- ZnPb3Te4 (R3m): GGA-PBEsol formation energy -0.18 eV/atom
- TiTa2C2 (Immm): HSEsol elastic Debye temperature 488.9 K